| Crystal | Symmetry | Case | Theory | Result |
|---|---|---|---|---|
| VNi3Al2 | #164 | - | r2SCAN | density 6.56 g/cm³; cohesive energy 4.79 eV/atom; states at Fermi level 0.56 per eV per atom |
| TaReCo2B2 | #31 | no spin | r2SCAN | density 13.75 g/cm³; cohesive energy 6.69 eV/atom; states at Fermi level 0.288 per eV per atom |
| NaCuZrS3 | Pnma | - | r2SCAN | density 3.87 g/cm³; energy above competing phases -17 meV/atom; cohesive energy 4.67 eV/atom |
| manganese oxyhydroxide (MnO(OH)) | #12 | - | r2SCAN | energy above competing phases 40 meV/atom |